{"compound": "α-Al₂O₃", "system": "calcium substitutional on aluminum paired with a calcium substitutional on aluminum (Ca_{Al}–Ca_{Al}), charge -1, spin 1/2, about C1 symmetry, nucleus: Ca with 6 O at 2.08 to 2.34 Å, part of the defect, 2.12 Å from the atom with the most spin", "method": "PBEsol on HSE06 geometries", "remark": "the isotropic part lacks core polarization", "isotropic ⁴³Ca hyperfine coupling a [MHz]": -6.27, "anisotropic ⁴³Ca hyperfine constant b (A∥ = a + 2b) [MHz]": -4.58}
{"compound": "wurtzite AlN", "system": "calcium substitutional on aluminum paired with a hydrogen interstitial (Ca_{Al}–Hᵢ), charge +1, spin 1/2, about C1 symmetry, nucleus: Ca with 5 N at 2.17 to 2.86 Å, part of the defect, 2.24 Å from the atom with the most spin", "method": "DD-PBE0 on HSE06 geometries", "remark": "the isotropic part lacks core polarization", "isotropic ⁴³Ca hyperfine coupling a [MHz]": -23.4, "anisotropic ⁴³Ca hyperfine constant b (A∥ = a + 2b) [MHz]": -6.87}